{"formula": "TaAl", "sg": "P4/mmm", "case": "(110) surface, 7.9 Å film", "xc": "DFT-PBEsol", "average nearest-neighbour interatomic distance [Å]": 2.774, "geometric slab thickness excluding atomic radii [Å]": 6.017, "shortest nearest-neighbor distance [Å]": 2.739}
{"formula": "BaCaF4", "sg": "R-3m, #166", "case": "(11-20) slab, 10.3 Å slab", "xc": "DFT-PBEsol", "average nearest-neighbour interatomic distance [Å]": 2.369, "geometric slab thickness excluding atomic radii [Å]": 8.447, "shortest nearest-neighbor distance [Å]": 2.262}
{"formula": "PtNiGeSi", "sg": "Pmn2_1, #31", "case": "(100) slab, 5.4 Å slab", "xc": "DFT-PBE", "average nearest-neighbour interatomic distance [Å]": 2.347, "geometric slab thickness excluding atomic radii [Å]": 3.553, "shortest nearest-neighbor distance [Å]": 2.294}
{"formula": "MoRu", "sg": "P-6m2, #187", "case": "(11-20) slab, 6.9 Å slab", "xc": "DFT-PBE", "average nearest-neighbour interatomic distance [Å]": 2.605, "geometric slab thickness excluding atomic radii [Å]": 5.337, "shortest nearest-neighbor distance [Å]": 2.572}
{"formula": "cassiterite (SnO2)", "case": "(001) slab, 4.8 Å slab", "xc": "DFT-PBEsol", "average nearest-neighbour interatomic distance [Å]": 1.971, "geometric slab thickness excluding atomic radii [Å]": 3.403, "shortest nearest-neighbor distance [Å]": 1.957}
{"formula": "CoNiAl2", "sg": "I4/mmm, #139", "case": "(100) slab, 8.1 Å slab", "xc": "DFT-PBE", "average nearest-neighbour interatomic distance [Å]": 2.443, "geometric slab thickness excluding atomic radii [Å]": 6.343, "shortest nearest-neighbor distance [Å]": 2.396}
{"formula": "GeSi2N4", "sg": "P2_1/m, #11", "case": "(100) slab, 13.5 Å slab", "xc": "DFT-PBE", "average nearest-neighbour interatomic distance [Å]": 1.748, "geometric slab thickness excluding atomic radii [Å]": 13.06, "shortest nearest-neighbor distance [Å]": 1.653}
{"formula": "RhCo2", "sg": "P-3m1, #164", "case": "(10-10) slab, 9.0 Å slab", "xc": "DFT-PBE", "average nearest-neighbour interatomic distance [Å]": 2.451, "geometric slab thickness excluding atomic radii [Å]": 7.725, "shortest nearest-neighbor distance [Å]": 2.362}
{"formula": "LaMnFeGe2", "sg": "I-4m2, #119", "case": "(100) slab, 4.1 Å slab", "xc": "DFT-PBE", "average nearest-neighbour interatomic distance [Å]": 2.501, "geometric slab thickness excluding atomic radii [Å]": 3.057, "shortest nearest-neighbor distance [Å]": 2.363}
{"formula": "Pb3S2Se", "sg": "Immm, #71", "case": "(001) slab, 6.3 Å slab", "xc": "DFT-PBEsol", "average nearest-neighbour interatomic distance [Å]": 2.918, "geometric slab thickness excluding atomic radii [Å]": 4.136, "shortest nearest-neighbor distance [Å]": 2.883}
{"formula": "InAl2Sb3", "sg": "Imm2, #44", "case": "(010) slab, 6.7 Å slab", "xc": "DFT-r2SCAN", "average nearest-neighbour interatomic distance [Å]": 2.698, "geometric slab thickness excluding atomic radii [Å]": 5.138, "shortest nearest-neighbor distance [Å]": 2.664}
{"formula": "Ga2NAs", "sg": "C2/m, #12", "case": "(110) slab, 6.8 Å slab", "xc": "DFT-PBEsol", "average nearest-neighbour interatomic distance [Å]": 1.919, "geometric slab thickness excluding atomic radii [Å]": 6.079, "shortest nearest-neighbor distance [Å]": 1.876}